{"formula": "MnPtBi₂O₈", "sg": "Cmmm", "xc": "PET-OMat-S (machine-learned potential)", "min. optical phonon freq. at Γ (imag. as negative) [cm^-1]": -54.05}
{"formula": "CS₂", "sg": "P6₃/mmc", "case": "under an applied pressure of 1.5 GPa", "xc": "r2SCAN-L", "N(E) within ~0.2 eV of EF [states/eV per atom]": 0.599}